With r2SCAN+rVV10, we obtain for rock-salt MgO with 2 Be for Mg in 16 formula units (one quasi-random cell, (001) film at +1% biaxial strain, space group P1, pseudocubic axes a ≤ b) (remark: not checked against measurements) a lattice constant a of 4.205 Å, a lattice constant b of 4.221 Å, a lattice constant c of 4.138 Å, a volume per formula unit of 18.36 Å³ and a largest deviation of a cell angle from 90° of 0.6 degrees.
With LDA, we obtain for wurtzite Ga₀.₇₅Sc₀.₂₅N containing 2.08 at.% gadolinium relative to total cations (no applied stress, one SQS realization with cell contents Ga₃₅Sc₁₂GdN₄₈) (remark: not checked against measurements) a lattice constant a of 3.252 Å and a lattice constant c of 5.159 Å.
Calculations on polar orthorhombic (Pca21) Hf₀.₅Zr₀.₅O₂ with Y on 6.25% of the cation sites and F on 3.12% of the anion sites (no applied stress, one SQS realization with cell contents Hf₁₅Zr₁₅Y₂O₆₂F₂) with GGA-PBEsol (remark: not checked against measurements) yield a lattice constant a of 5.259 Å, a lattice constant b of 5.052 Å and a lattice constant c of 5.082 Å.
With r2SCAN+rVV10, we obtain for Gd-substituted polar orthorhombic Hf₀.₅Zr₀.₅O₂ with Gd on 6.25% of cation sites and 1.56% of the O sites vacant to compensate it (film orientation (111), +2% biaxial strain, Hf₁₅Zr₁₅Gd₂O₆₃ simulation cell, one quasi-random structure) (remark: not checked against measurements) a lattice constant a of 5.309 Å, a lattice constant b of 5.103 Å and a lattice constant c of 5.128 Å.
Calculations on polar Pca2₁ ZrO₂ with cation-site fractions of 6.25% Al and 6.25% Ta (film orientation (001), 0% biaxial strain, Zr₂₈Al₂Ta₂O₆₄ simulation cell, one quasi-random structure) with r²SCAN (remark: not checked against measurements) yield a lattice constant a of 5.295 Å, a lattice constant b of 5.030 Å and a lattice constant c of 5.071 Å.
Calculations on wz-AlN:In,La with 8.33% In and 8.33% La as percentages of all cation sites (no applied stress, one SQS realization with cell contents Al₄₀In₄La₄N₄₈) with r²SCAN (remark: not checked against measurements) yield a lattice constant a of 3.214 Å and a lattice constant c of 5.150 Å.
With GGA-PBEsol, we obtain for rutile TiO2 with 1 Sc for Ti and 1 P for Ti in 8 formula units (lowest arrangement found, stress-free, space group Cm, the ideal rutile cell's axes a ≤ b) (remark: not checked against measurements) a lattice constant a of 4.606 Å, a lattice constant b of 4.606 Å, a lattice constant c of 2.935 Å, a volume per formula unit of 31.11 Å³ and a largest deviation of a cell angle from 90° of 2.1 degrees.
Calculations on AlN in the flat-layer P6_3/mmc-type hexagonal structure (planarity imposed), 8.33% of cation sites occupied by B (film constrained in plane to the (0001) net of the wurtzite phase, equibiaxial strain +1%, alloy modeled by one Al₄₄B₄N₄₈ SQS) with LDA (remark: not checked against measurements) yield a lattice constant a of 3.076 Å and a lattice constant c of 4.440 Å.
With LDA, we obtain for layered hexagonal (held flat) AlN with Er on 41.7% of the cation sites (stress-free, one quasi-random Al28Er20N48 cell) (remark: not checked against measurements) a lattice constant a of 3.552 Å and a lattice constant c of 4.502 Å.
With GGA-PBEsol, we obtain for an anatase TiO₂ supercell of 8 formula units with 4 Ga and 4 Ta substituting for Ti (minimum-energy configuration among those examined, no residual stress, sp. gr. P2/c, anatase parent-cell axes (a ≤ b)) (remark: not checked against measurements) a lattice constant a of 3.823 Å, a lattice constant b of 3.823 Å, a lattice constant c of 9.988 Å, a volume per formula unit of 36.50 Å³ and a largest deviation of a cell angle from 90° of 0.2 degrees.
Calculations on NaCl-type AlN with 4.17% Zn and 4.17% Hf substitution on the cation sublattice (no applied stress, one SQS realization with cell contents Al₄₄Zn₂Hf₂N₄₈) with r2SCAN+rVV10 (remark: not checked against measurements) yield a lattice constant a of 4.079 Å.
With r2SCAN+rVV10, we obtain for wurtzite GaN with Ge on 18.8% of the cation sites and compensating vacancies on 6.25% of the cation sites (stress-free, one quasi-random Ga36Ge9N48 cell) (remark: not checked against measurements) a lattice constant a of 3.167 Å and a lattice constant c of 5.159 Å.
With LDA, we obtain for Ca-substituted polar orthorhombic HfO₂ with Ca on 3.12% of cation sites and 1.56% of the O sites vacant to compensate it (film orientation (001), +3% biaxial strain, Hf₃₁CaO₆₃ simulation cell, one quasi-random structure) (remark: not checked against measurements) a lattice constant a of 5.341 Å, a lattice constant b of 5.130 Å and a lattice constant c of 4.925 Å.
With r²SCAN, we obtain for AgMo₆S₈ Chevrel phase a lattice constant a (hexagonal axes) of 9.380 Å and a lattice constant c (hexagonal axes) of 10.820 Å.
With GGA-PBEsol, we obtain for wz-GaN:Zn,Ti with 4.17% Zn and 4.17% Ti as percentages of all cation sites (no applied stress, one SQS realization with cell contents Ga₄₄Zn₂Ti₂N₄₈) (remark: not checked against measurements) a lattice constant a of 3.190 Å and a lattice constant c of 5.187 Å.
With r2SCAN+rVV10, we obtain for polar orthorhombic (Pca21) Hf0.5Zr0.5O2 with Al on 3.12% of the cation sites, Ga on 3.12% of the cation sites and compensating vacancies on 1.56% of the O sites (stress-free, one quasi-random Hf15Zr15AlGaO63 cell) (remark: not checked against measurements) a lattice constant a of 5.242 Å, a lattice constant b of 5.023 Å and a lattice constant c of 5.056 Å.
Calculations on wz-GaN:Zn,W with 12.5% Zn and 4.17% W as percentages of all cation sites (no applied stress, one SQS realization with cell contents Ga₄₀Zn₆W₂N₄₈) with LDA (remark: not checked against measurements) yield a lattice constant a of 3.175 Å and a lattice constant c of 5.157 Å.
Calculations on Sr₃Ti₂O₇ in the Ruddlesden-Popper structure ((001) film, +0.5% epitaxial strain, I4/mmm phase, ideal RP cell axes, a ≤ b) with LDA (remark: not checked against measurements) yield a lattice constant a of 3.869 Å, a lattice constant b of 3.869 Å, a lattice constant c of 19.967 Å, a volume per formula unit of 149.44 Å³ and a mean bond angle at the anions that join octahedra of 178.4 degrees.
With HSE, we obtain for wurtzite Al₀.₆₇Sc₀.₃₃N containing 8.33 at.% boron relative to total cations (no applied stress, one SQS realization with cell contents Al₂₈Sc₁₆B₄N₄₈) (remark: not checked against measurements) a lattice constant a of 3.246 Å and a lattice constant c of 4.923 Å.
With GGA-PBEsol, we obtain for anatase-phase TiO₂ ((112)-oriented film under +2% biaxial strain, space group C2/c, axes of the ideal anatase cell with a ≤ b) (remark: not checked against measurements) a lattice constant a of 3.780 Å, a lattice constant b of 3.780 Å, a lattice constant c of 9.668 Å, a volume per formula unit of 34.49 Å³ and a largest deviation of a cell angle from 90° of 2.0 degrees.
With r2SCAN+rVV10, we obtain for Ca/Si co-substituted Al₀.₆₇Sc₀.₃₃N in the layered hexagonal phase, kept flat, with cation-site fractions of 4.17% and 4.17%, respectively (no applied stress, one SQS realization with cell contents Al₂₈Sc₁₆Si₂Ca₂N₄₈) (remark: not checked against measurements) a lattice constant a of 3.463 Å and a lattice constant c of 4.280 Å.
Calculations on wurtzite GaN with Y on 8.33% of the cation sites ((0001) film at -3% biaxial strain, one quasi-random Ga44Y4N48 cell) with r2SCAN+rVV10 (remark: not checked against measurements) yield a lattice constant a of 3.135 Å and a lattice constant c of 5.315 Å.
Calculations on the wurtzite polymorph of Al₀.₇₅Sc₀.₂₅N with As substituting for 8.33 of every 100 anions (no applied stress, one SQS realization with cell contents Al₃₆Sc₁₂N₄₄As₄) with LDA (remark: not checked against measurements) yield a lattice constant a of 3.279 Å and a lattice constant c of 4.993 Å.
Calculations on N-substituted o-HfO₂ (Pca2₁, polar) with N on 3.12% of anion sites and compensating vacancies on 1.56% of O sites ((001)-oriented film, +2% biaxial strain, Hf₃₂O₆₁N₂ supercell) with r2SCAN+rVV10 (remark: not checked against measurements) yield a lattice constant a of 5.332 Å, a lattice constant b of 5.120 Å and a lattice constant c of 5.005 Å.